rev-vdW-DF2 gives SiHI2 adsorbed on Ru/Si-terminated CsCl-type RuSi(110) precovered with 5.1 I per nm² (lateral cell area: 0.97 nm²) a smallest bond length between Si of the adsorbate and Ru of the surface of 2.42 angstrom, a smallest bond length between H of the adsorbate and Ru of the surface of 1.72 angstrom, a longest I-Si bond length in the adsorbate of 2.50 angstrom and a length of the Si–H bond in the adsorbed state of 1.71 angstrom.